Calculated properties

compound  space group  case  method  binding energy E$_{b}$ for Fermi energy at mid-gap (isolated defects minus complex) [eV]  binding energy E$_{b}$ for Fermi energy at the conduction band edge (isolated defects minus complex) [eV]  binding energy E$_{b}$ for neutral pair from neutral constituents (isolated defects minus complex) [eV]
wurtzite ZnO  P6$_{3}$mc  nearest-neighbor S$_{\mathrm{O}}$–Sn$_{\mathrm{Zn}}$ pair  HSE06  0.06  -0.13  -0.13